DFT results

When an O atom (bonded to 2 In and 1 Zn at 1.97 to 2.09 Å) in low-density amorphous InGaZnO4 (5.53 g/cm³) (quenched structure 7, no defects) is calculated with r2SCAN with semicore states (remark: such values missed their lab check; a learned potential made the glass), the ¹⁷O quadrupolar coupling constant C_Q is 4.96 MHz.